Simulation summary

Task: estimate the PBEsol+SOC result for TaFeCoSi in F-43m.
Answer: density of electronic states g(E) within roughly 0.2 eV on either side of the Fermi level 0.278 states/eV per atom, max. atomic spin moment m$_s$ 1.062 Bohr magnetons and highest atom-resolved orbital moment m$_L$ in absolute value 0.062 Bohr magnetons

Q: What does vdW-DF-C09 give for Ge$_2$BiNbO$_6$ in No. 146?
A: The calculated bandgap energy is 1.69 eV.

Q: What does DFT (r2SCAN) give for Mo4ZnInC2 in P-6m2?
A: The ΔH$_f$ is -0.04 eV per atom.

Q: What does GFN1-xTB (tight binding) give for B20 CoSi in P213 (+3% uniaxial strain along [111])?
A: The minimum optical phonon frequency ω$_{min}$ at the Γ point (imaginary modes negative) is 157.9 1/cm.

Q: What does BEEF-vdW give for ordered Ge$_{0.5}$Sn$_{0.5}$SSe in No. 6?
A: The average electron effective mass is 0.55 m_e.

Task: estimate the PET-OMAD-S (machine-learned potential) result for In4Ga3N3As4 in R3m (remark: without LO-TO splitting).
Answer: highest phonon wavenumber at q = 0 (without LO–TO splitting) 599 1/cm

Q: What does hybrid DFT (HSE06) give for LuSc$_3$N$_4$ in No. 187 (remark: doubtful: it includes the strain energy of another functional's geometry)?
A: The ΔH$_f$ is -1.94 eV per atom.

Q: What does MACE-MPA-0+D3(BJ) (machine-learned potential) give for CsLaTe$_2$ in No. 160 (uniaxial strain ε = -1.2% along [11$\bar{2}$0])?
A: The volume is 42.4 Å³/atom.